1. γ-SeO2, -3% biaxial strain in the (001) plane: rev-vdW-DF2 energy relative to the unstrained cell 7.181 meV/atom, mean in-plane stress, positive in tension -2.553 GPa